With r2SCAN meta-GGA, we obtain for Hf6AlGaN2 [Amm2] a density of states within about 0.2 eV of the Fermi level of 0.449 states/eV per atom. With PBEsol+SOC, we obtain for trigonal Mn-W compound Mn2W7 [P-3m1] a density of states within about 0.2 eV of the Fermi level of 1.018 states/eV per atom, a largest spin moment on one atom of 1.660 μB and a largest orbital moment on one atom, in size of 0.113 μB. With DFT-LDA, we obtain for monoclinic Ti5Se3S [Cm] a density of states within about 0.2 eV of the Fermi level of 0.758 states/eV per atom. With DFT (PBEsol), we obtain for orthorhombic Ti-Pt-Ni compound Ti2Pt3Ni3 [Pmmm] (uniaxial strain ε = +0.5% along [010]) (remark: doubtful: the average over energy may be far from the value at the Fermi level itself, and can even change the other way) a density of states within about 0.2 eV of the Fermi level of 0.335 states/eV per atom. With MS-PBEl, we obtain for monoclinic Pt-Ni-Cu-Al compound PtNiCu3Al5 [Cm] a density of states within about 0.2 eV of the Fermi level of 0.286 states/eV per atom. Calculations on cubic BeCu3O4 (beryllium copper oxide) [P-43m] with HSE03+SOC yield a density of states within about 0.2 eV of the Fermi level of 0.415 states/eV per atom. Calculations on WB4 [Immm] (+1.12% shear strain between [100] and [010]) with DFT-LDA yield a density of states within about 0.2 eV of the Fermi level of 0.094 states/eV per atom. With WC, we obtain for Sr2RhZnN [P4/mmm] a density of states within about 0.2 eV of the Fermi level of 0.414 states/eV per atom, a shear modulus (Hill average) of 41.17 GPa, a Young's modulus (Hill average) of 105.8 GPa, an elastic constant C11 of 137.5 GPa, an elastic constant C12 of 21.76 GPa and an elastic constant C13 of 44.71 GPa. With vdW-DF-cx, we obtain for rhombohedral Mn-Ir-Sn compound MnIr2Sn4 [R-3m] (keeping the MnIr2Al4 lattice) a density of states within about 0.2 eV of the Fermi level of 0.261 states/eV per atom. Calculations on tetragonal ordered TiCo2Ga0.5Al0.5 [P4/mmm] with OFR2 yield a density of states within about 0.2 eV of the Fermi level of 0.353 states/eV per atom, a spin polarisation near the Fermi level of 92.96 % and a largest spin moment on one atom of 0.689 μB. Calculations on tetragonal NpCl4 (neptunium chloride) [I41/amd] with PBEsol+SOC (remark: doubtful) yield a density of states within about 0.2 eV of the Fermi level of 0.891 states/eV per atom. With SG4, we obtain for V2TiZr2N5 [R3m] (+1.5% uniaxial strain along [0001]) a density of states within about 0.2 eV of the Fermi level of 0.493 states/eV per atom, an energy relative to the unstrained cell of 2.008 meV/atom and a uniaxial stress, positive in tension of 4.843 GPa. With r2SCAN-L, we obtain for Mn2CoAl3 [P4/mmm] a density of states within about 0.2 eV of the Fermi level of 0.413 states/eV per atom, a spin polarisation near the Fermi level of -25.07 % and a largest spin moment on one atom of 2.450 μB. Calculations on orthorhombic Ni-Ag compound Ni5Ag3 [Pmm2] with r2SCAN meta-GGA yield a density of states within about 0.2 eV of the Fermi level of 0.868 states/eV per atom, a spin polarisation near the Fermi level of -60.69 % and a largest spin moment on one atom of 0.735 μB. Calculations on tetragonal Mn-Cr-Al compound MnCrAl6 [P4/mmm] with DFT (PBEsol) yield a density of states within about 0.2 eV of the Fermi level of 0.288 states/eV per atom, a spin polarisation near the Fermi level of 61.92 %, a largest spin moment on one atom of 1.619 μB, a magnetocrystalline anisotropy (positive for an easy axis) of -0.006 meV/atom, a magnetocrystalline anisotropy per volume (positive for an easy axis) of -0.071 MJ/m³ and an orbital moment of the most magnetic element of 0.010 μB. With TPSS, we obtain for tetragonal TiSiP [P4/nmm] a density of states within about 0.2 eV of the Fermi level of 0.354 states/eV per atom.